Simulation summary

GGA-PBEsol gives ZnGaNO [Pca21] (-1.5% [100] uniaxial strain) a hole effective mass (harmonic mean over directions) of 0.434 m₀, an E_strained − E_unstrained of 1.697 meV/atom and a uniaxial stress (tension positive) of -2.987 GPa.

r²SCAN gives the yttrium copper silver selenide Y2CuAgSe4 [C2/m] (ordered, space group C2/m, 100% unlike pairs) a hole effective mass (harmonic mean over directions) of 0.422 m₀ and a configurational energy (Pm ordering taken as zero) of 3.571 meV/atom.